Calculated properties

Q: What does DFT (PBEsol) give for NiSrBr₆ (space group R3̄) (remark: doubtful: two programs disagree under PBEsol)?
A: The Poisson's ratio (Hill average) is 0.421, the longitudinal speed of sound in a polycrystal is 2.782 km/s, the transverse speed of sound in a polycrystal is 1.027 km/s and the elastic Debye temperature is 114.7 K.

Task: estimate the DFT (PBEsol) result for GaCo₄ (space group I4/m) (spin-polarized, FM).
Answer: density of states within about 0.4 eV of the Fermi level 1.239 states/eV per atom, spin polarisation near the Fermi level -56.46 % and largest spin moment on one atom 1.367 μB

Q: What does GW (G₀W₀@PBEsol) give for B2PAs (space group R3m) (+1.2% biaxial strain in the (10-10) plane)?
A: The calculated band gap is 1.6 eV.

Task: estimate the r2SCAN+D3(BJ) result for PoAsBr (space group P3m1).
Answer: volume 29 Å³ per atom

Q: What does HSE06 hybrid DFT give for SrMg2P2O8 (space group R-3)?
A: The density is 3.646 g/cm³, the mean distance to the nearest neighbour is 1.709 Å, the lattice constant a is 4.812 Å, the lattice constant c is 22.22 Å and the mean distance from the P site to its 4 nearest neighbours is 1.539 Å.

Task: estimate the rVV10 result for P (space group R3̄m) (at 2 GPa) (remark: doubtful: two programs disagree under rVV10).
Answer: hole mass (harmonic mean over directions) 1.396 m_e
Experiment gives P (black phosphorus, Cmce) at ambient pressure a hole mass of 0.166 m_e (single crystal, cyclotron mass, field perpendicular to bc plane, 10.4 meV, cyclotron resonance).

Q: What does vdW-DF2 give for Al₂B₃N₃As₂ (space group R3m)?
A: The formation energy is -0.2 eV per atom.

Task: estimate the DFT (PBEsol) result for SiO₂ (space group P2₁/c) (ε_biax = -2.25% in the (100) plane).
Answer: lattice constant c 17.05 Å, density 2.109 g/cm³, mean distance to the nearest neighbour 1.614 Å, shortest distance from Si to its first shell of neighbours 1.603 Å and longest distance from Si to its first shell of neighbours 1.628 Å
Measurements on unstrained SiO2 (hexagonal) find a density of 2650 kg/m³, or 2.65 g/cm³ (298 K).

Q: What does DFT (PBEsol) give for VCsAs₂O₇ (space group C2)?
A: The largest spin moment on one atom is 1.403 μB.

Task: estimate the OFR2 result for Ga₃B₄N₆As (space group R3m) (lattice fixed to that of Al₃B₄N₆As).
Answer: density of states within about 0.4 eV of the Fermi level 0.041 states/eV per atom

Q: What does SevenNet-0 (machine-learned potential) give for Y2ScFe9 (space group R-3m)?
A: The shear modulus (Hill average) is 42.37 GPa, the Young's modulus (Hill average) is 110.7 GPa, the elastic constant C11 is 157.8 GPa, the elastic constant C12 is 65.78 GPa, the elastic constant C13 is 64.49 GPa and the elastic constant C33 is 153.8 GPa.

Task: estimate the r2SCAN+SOC result for Ga₇N₃As₄ (space group R3m) (remark: doubtful: it includes the strain energy of another functional's geometry).
Answer: formation energy -0.2 eV per atom

Task: estimate the r2SCAN meta-GGA result for CaCuRbS₂ (space group Cmme).
Answer: calculated smallest direct gap 2.830 eV

Task: estimate the r2SCAN meta-GGA result for ZnCd₆S₂Se₅ (space group R3m).
Answer: lattice constant a 4.235 Å, lattice constant c 72.99 Å, density 5.268 g/cm³, mean distance to the nearest neighbour 2.566 Å, shortest distance from Se to its first shell of neighbours 2.451 Å and longest distance from Se to its first shell of neighbours 2.655 Å

Q: What does HSE06 hybrid DFT give for ScTa5 (space group C2/m)?
A: The volume is 19 Å³ per atom.

Task: estimate the r2SCAN meta-GGA result for Ga₂In₂NSb₃ (space group P3m1).
Answer: volume 27 Å³ per atom

Q: What does MACE-MPA-0 (machine-learned potential) give for Mn₂Hg₂STe₃ (space group Pmmm)?
A: The lowest optical phonon at the zone centre (negative if imaginary) is -51.92 cm⁻¹.

Q: What does HSE12s give for Li2MnSnSe4 (space group I-4) (+3% biaxial strain in the (110) plane)?
A: The magnetic moment is 0.0 μB per atom.

Q: What does DFT (PBEsol) give for ScBiTe3 (space group P-1)?
A: The volume is 32 Å³ per atom.

Q: What does PBEsol+D3 give for C₄H₈Cl₂N₈Zn (space group P2₁/c) (at 3 GPa)?
A: The electron effective mass is 2.08 electron masses.

Q: What does DFT-LDA give for Cd₂Mn (space group P4/mmm) (remark: not the ground state)?
A: The magnetic moment is 1.1 μB per atom.

Task: estimate the BLYP+D3 result for KClF₆ (space group R3̄m) (ε_biax = +1.6% in the (112̄0) plane) (remark: doubtful).
Answer: hole mass (harmonic mean over directions) 4.059 m_e

Task: estimate the WC result for RuTiZrPb₃O₉ (space group Amm2).
Answer: calculated band gap 0.0 eV

Task: estimate the MS-B86bl result for NbV₂B₄ (space group Immm).
Answer: density of states within about 0.2 eV of the Fermi level 0.385 states/eV per atom

Task: estimate the r2SCAN meta-GGA result for SiTe₂ (space group I4/mcm) (at 1.5 GPa).
Answer: change in volume -3.100 %

Task: estimate the r2SCAN meta-GGA result for Pd₄Co (space group I4/m) (↑↓↑↓ spin stacking of (101) planes).
Answer: density of states within about 0.4 eV of the Fermi level 1.462 states/eV per atom and largest spin moment on one atom 2.312 μB

Q: What does GFN1-xTB (tight binding) give for Ga₄InP₂As₃ (space group Imm2)?
A: The volume is 24 Å³ per atom.

Task: estimate the DFT (PBEsol) result for BaHOBr (space group P6₃mc).
Answer: volume 23 Å³ per atom

Task: estimate the HSE06 hybrid DFT result for NbMgSr₂O₆ (space group C2/m).
Answer: density of states within about 0.2 eV of the Fermi level 0.368 states/eV per atom

Task: estimate the r2SCAN meta-GGA result for PbGe2SeTe2 (space group Cm).
Answer: hole mass (harmonic mean over directions) 0.251 m_e

Task: estimate the DFT-LDA result for La4FeCuCo2Ge8 (space group Cm) (-4.5% biaxial strain in the (001) plane, other dimensions held).
Answer: density of states within about 0.4 eV of the Fermi level 0.533 states/eV per atom

Q: What does MACE-MPA-0 (machine-learned potential) give for AlHfS₂ (space group R3̄m)?
A: The elastic constant C44 is 20.75 GPa, the Poisson's ratio (Hill average) is 0.154, the longitudinal speed of sound in a polycrystal is 4.040 km/s, the transverse speed of sound in a polycrystal is 2.583 km/s and the elastic Debye temperature is 309.0 K.